First-principles data

* Si6C3SnGe2 (Cm), (010) surface, 5.4 Å film: r2SCAN+SOC (remark: doubtful: it includes the strain energy of another functional's geometry) surface energy 1.49 J/m²